Calculated properties

monoclinic ordered Ga0.25In0.75As0.5P0.25Sb0.25 [Cm] by LDA -> Debye temperature from elastic wave velocities 257.3 K
Mg2Zn2S3Se [R3m], on the lattice of Cd2Zn2S3Se by HSE -> calculated energy band gap 2.7 eV
rhombohedral MoTiCN [R-3m] by HSE -> calculated energy band gap 0.0 eV
W2Mo2S7Se [P3m1], -1.5% biaxial strain in the (0001) plane by r²SCAN+D3(BJ) -> out-of-plane strain normal to (0001) 0.578 %
monoclinic Sr3Ba3S2Se4 [C2] by r²SCAN -> direction-averaged optical dielectric constant 4.621, long-wavelength index of refraction (isotropic average) 2.150
rhombohedral ordered In0.5Al0.5N [R3m], (10-10)-plane biaxial strain: +1.6% by r²SCAN -> mean atomic volume 13 Å³/atom
cubic PdRu7 [Im-3m] by GGA-PBEsol -> density of states within about 0.2 eV of the Fermi energy 1.964 states/eV per atom
ScBi2SbS6 [P1] by GGA-PBEsol -> static dielectric constant 35
TiZrS2Se2 [P-3m1], at 6 GPa by HSE06+D3(BJ) -> density of states within about 0.2 eV of the Fermi energy 0.105 states/eV per atom
tetragonal NbTiPb2O6 [P4/mmm], (001)-plane biaxial strain: +2% by SCAN+rVV10 -> mean atomic volume 13 Å³/atom
tetragonal Hg2SnMgS4 [I-42m] by HISS -> effective mass of electrons 0.40 mₑ
tetragonal SnAg4 [I4/m] by MACE-MPA-0 (machine-learned potential) -> formation enthalpy 0.0 eV/atom